Computed values

compound; symmetry; theory; remark; magnetic moment per atom [μB/atom]
CsLuBiF7; Imma; DFT-r2SCAN; -; 0.00
Cs2CoCrO4; I-4; r2SCAN+rVV10; -; 0.12
Mg2Rh; I4/mmm; DFT-PBE; -; 0.00
IrSn4; I41/acd; DFT-r2SCAN; -; 0.00
Li3CoF6; C2/m; r2SCAN+U; the magnetic order is undecided; 0.00
Ac2AgIn; Fm-3m; DFT-r2SCAN; -; 0.00
ZnCl2; Pna21; r2SCAN+rVV10; -; 0.00
GdSc2; P6/mmm; DFT-PBE; -; 0.00
Tl3CuTe2; Pmn21; r2SCAN+rVV10; -; 0.00
Lu4Al2O9; P21/c; DFT-HSE06; -; 0.00
LaMg3N3; P-31m; DFT-r2SCAN; -; 0.00
potassium tin triiodide; R-3; DFT-r2SCAN; -; 0.00
Sr3CoO5; P63mc; r2SCAN+U; the magnetic order is undecided; 0.56
Ni4SnAs3; Imm2; DFT-r2SCAN; -; 0.00
K3CdTl12; Fm-3; r2SCAN+rVV10; -; 0.00
RbLa3Au2O6; R-3m; DFT-HSE06; -; 0.00
Nb3AuH3; Pm-3n; DFT-r2SCAN; -; 0.00
FeGaF6; R-3; DFT-r2SCAN; -; 0.00
Ag2Cu7O8; P2/m; DFT-r2SCAN; -; 0.00
KBa2Ta3O10; Amm2; DFT-HSE06; -; 0.00
RuIrSi2; P21; DFT-r2SCAN; -; 0.18
LiScSiO4; Cmcm; DFT-r2SCAN; -; 0.00
Cu2Mn3Te4; I-42m; r2SCAN+rVV10; -; 0.00
Rb2CrCl2F4; I4/mmm; r2SCAN+U; -; 0.00